First-principles data

When C15 Laves phase TaV<sub>2</sub> is calculated with rVV10, the spin contribution to the Ta magnetic moment is 0.00 μ_B and the spin contribution to the V magnetic moment is 0.00 μ_B.